Simulation summary

formula; symmetry; system; method; density of states within about 0.2 eV of the Fermi energy [states/eV per atom]
MgTiTa (110); P4/nmm; 9.2-Å-thick slab; HSEsol; 0.725